orthorhombic titanium monosilicide (space group No. 62), fluorine interstitial migration, at the highest-energy transition state for diffusion along [010], F coordinated by 1 Si and 2 Ti / DFT (r2SCAN) / ħω of F (softer of two modes perpendicular to the path, fixed host): 55 meV / higher vibrational energy ħω of F perpendicular to the migration path (host atoms fixed): 63 meV
tetragonal iridium oxide (space group No. 136), fluorine interstitial migration, highest TS for 3D diffusion, F coordination: 2 Ir + 4 O, off-lattice host O / DFT (r2SCAN) / ħω of F (softer of two modes perpendicular to the path, fixed host): 48 meV / higher vibrational energy ħω of F perpendicular to the migration path (host atoms fixed): 91 meV
cubic tungsten (space group No. 223), fluorine interstitial migration, F in 5-fold W coordination at the rate-determining saddle point for three-dimensional diffusion / DFT (r2SCAN) / ħω of F (softer of two modes perpendicular to the path, fixed host): 64 meV / higher vibrational energy ħω of F perpendicular to the migration path (host atoms fixed): 75 meV
hexagonal titanium (space group No. 194), fluorine interstitial migration, F in 4-fold Ti coordination at the rate-determining saddle point for three-dimensional diffusion / DFT (r2SCAN) / ħω of F (softer of two modes perpendicular to the path, fixed host): 50 meV / higher vibrational energy ħω of F perpendicular to the migration path (host atoms fixed): 56 meV
cubic Al1 Os1 (space group No. 221), fluorine interstitial, most stable position, F coordination: 2 Al + 2 Os / DFT (r2SCAN) / lowest of the three local vibrational mode energies of F (host atoms fixed): 32 meV / energy quantum of the second-highest of the three localised fluorine vibrations with the host held fixed: 34 meV / highest F vibrational frequency ħω in the rigid-lattice approximation: 61 meV
orthorhombic nickel monosilicide (space group No. 62), fluorine interstitial, another low site, F takes a site of Si and pushes that atom out, F next to 1 Si and 2 Ni, host Si displaced off the lattice sites, 0.64 Å from the nearest ideal Si site / DFT (r2SCAN) / lowest of the three local vibrational mode energies of F (host atoms fixed): 22 meV / energy quantum of the second-highest of the three localised fluorine vibrations with the host held fixed: 35 meV / highest F vibrational frequency ħω in the rigid-lattice approximation: 65 meV
tetragonal niobium trialuminide (space group No. 139), fluorine interstitial migration, F in 1-fold Al coordination at the rate-determining saddle point for three-dimensional diffusion / DFT (r2SCAN) / ħω of F (softer of two modes perpendicular to the path, fixed host): 53 meV / higher vibrational energy ħω of F perpendicular to the migration path (host atoms fixed): 71 meV
cubic hafnium nitride (space group No. 225), fluorine interstitial migration, rate-limiting transition state for 3D diffusion, F with 2 Hf and 2 N neighbors / DFT (r2SCAN) / ħω of F (softer of two modes perpendicular to the path, fixed host): 68 meV / higher vibrational energy ħω of F perpendicular to the migration path (host atoms fixed): 88 meV
cubic platinum (space group No. 225), fluorine interstitial migration, F in 4-fold Pt coordination at the rate-determining saddle point for three-dimensional diffusion / DFT (r2SCAN) (remark: run without spin, though r2SCAN would give the crystal moments) / ħω of F (softer of two modes perpendicular to the path, fixed host): 31 meV / higher vibrational energy ħω of F perpendicular to the migration path (host atoms fixed): 75 meV
cubic Al1 Sc1 (space group No. 221), fluorine interstitial migration, rate-limiting transition state for 3D diffusion, F with 1 Al and 2 Sc neighbors / DFT (r2SCAN) / ħω of F (softer of two modes perpendicular to the path, fixed host): 42 meV / higher vibrational energy ħω of F perpendicular to the migration path (host atoms fixed): 51 meV
cubic Al1 Ir1 (space group No. 221), F bound to the Al vacancy, F coordinated by 8 Ir and 6 Al / DFT (r2SCAN) (remark: the real crystal is probably full of vacancies, unlike this ideal one) / lowest of the three local vibrational mode energies of F (host atoms fixed): 27 meV / energy quantum of the second-highest of the three localised fluorine vibrations with the host held fixed: 27 meV / highest F vibrational frequency ħω in the rigid-lattice approximation: 27 meV
orthorhombic dinickel silicide (space group No. 62), F bound to the Si vacancy, F coordinated by 10 Ni / DFT (r2SCAN) / lowest of the three local vibrational mode energies of F (host atoms fixed): 11 meV / energy quantum of the second-highest of the three localised fluorine vibrations with the host held fixed: 16 meV / highest F vibrational frequency ħω in the rigid-lattice approximation: 25 meV
Ru (space group P63/mmc), F migration by the interstitial mechanism, at the highest saddle for diffusion along [001], F next to 3 Ru / DFT (r2SCAN) / ħω of F (softer of two modes perpendicular to the path, fixed host): 85 meV / higher vibrational energy ħω of F perpendicular to the migration path (host atoms fixed): 85 meV